| Formula | System | Method | Remark | Result |
|---|---|---|---|---|
| H interstitial defect near the Si3N4–GaN(1-100) interface | 0.8 Å into the amorphous Si3N4 from interface 2, bonded to 1 N at charge +1, bonded to 1 Ga + 1 Si at charge -1 | HSE06 | one site in one model; one charge is only metastable; this method missed its lab check | +1/0 trap level above the GaN valence band edge 5.13 eV; conduction band minimum of GaN minus the (+1/0) charge transition level -1.92 eV; +1/0 trap level above the valence band edge of amorphous Si3N4 4.12 eV; depth of the (+1/0) defect level below the conduction band edge of amorphous Si3N4 0.32 eV; +1/-1 trap level above the GaN valence band edge 3.42 eV; conduction band minimum of GaN minus the (+1/-1) charge transition level -0.21 eV |
| a Ga vacancy near the interface of SiO2 on the polar faces of GaN | 0.6 Å into the GaN from interface 1, the Ga face, (0001), of GaN against SiO2, at a site bonded to 3 N + 1 O | TASK | one site in one model; a metastable level in HSE06; a nearby site is lower; a lower state of another sort isn't counted; includes a wider rearrangement of the stack; the carrier is trapped on other atoms nearby; the same calculation in HSE06 missed its lab check | 0/-1 trap level above the GaN valence band edge 2.57 eV |